Within revPBE, the C49 TiSi₂ (001) surface (space group Cmcm) (5.3 Å slab) is found to have a WF of 4.21 eV. As measured, TiSi2 (Fddd) has a work function of 4 eV (approximate mid-value of reported values).